Computed values

We ran RPBE//rev-vdW-DF2 on MoO2I2* dissociation to MoOI2* + O* on Si/Mo(110) with 10.7 Si atoms/nm² (surface cell area 1.12 nm²) (remark: the surface itself rearranges; the layer rearranges into a higher form than its reference, and a lower one may exist; DFT didn't follow the whole path; a reactant or product has no intact minimum) and found that its transition-state energy relative to the gas-phase reactant is -1.43 eV and its change in transition-state energy from the clean surface, with both energies relative to the gas is 2.21 eV.
We ran RPBE//rev-vdW-DF2 on the reaction Ru(cymene)(chd)* → Ru(cymene)* + chd* on Ru(0001) precovered with 7.5 O per nm² (1.59 nm² cell, chd: 1,3-cyclohexadiene, cymene: p-cymene) (remark: the path may rise further; only an estimate, as no saddle converged) and found that its transition-state energy relative to the gas-phase reactant is 1.45 eV.
When NH3* dissociation to NH2* + H* on Cl/Rh(211) with 5.6 Cl atoms/nm² (surface cell area 1.07 nm²) is calculated with RPBE//rev-vdW-DF2 (remark: the barrier may be too high, as the path starts above the reactants' lowest state; the layer rearranges into a higher form than its reference, and a lower one may exist; any barrier to entering the layer is left out), the transition-state energy relative to the gas-phase reactant is 1.05 eV.
We ran r2SCAN+rVV10//rev-vdW-DF2 on SiH3Cl* → SiH3* + Cl*, Co/Si-terminated CoSi(100), 0.6 iPr-dad nm⁻² precoverage (1.56 nm² cell, iPr-dad: 1,4-diisopropyl-1,4-diazabutadiene) (remark: the same calculation in rev-vdW-DF2 missed its lab check on clean surfaces' barriers; the slab's lower magnetic state isn't used) and found that its transition-state energy relative to the gas-phase reactant is -1.62 eV.